According to rev-vdW-DF2, the reaction Al(N(CH3)2)Cl* → AlCl* + N(CH3)2* on Al/Cu-terminated η2-CuAl(001) (axes b < c < a) has a Al-N distance in the transition state (breaking bond) of 3.42 Å, a magnitude of the transition state's imaginary frequency (rigid slab) of 67 cm-1, a net Bader charge on the adsorbate in the transition state of -1.04 e and a zero-point correction to the forward barrier of -0.07 eV. At the rev-vdW-DF2 level, the reaction Al(N(CH3)2)3* → Al(N(CH3)2)2* + N(CH3)2* on Al-terminated θ-CuAl2(001) precovered with 21.9 Cu per nm² (1.83 nm² cell) (remark: the layer has a lower arrangement that the search missed; the surface itself rearranges; the layer rearranges into a lower form than its reference; the layer is metastable) shows a Al-N distance in the transition state (breaking bond) of 2.69 Å, a magnitude of the transition state's imaginary frequency (rigid slab) of 160 cm-1, a net Bader charge on the adsorbate in the transition state of 0.15 e and a zero-point correction to the forward barrier of -0.05 eV.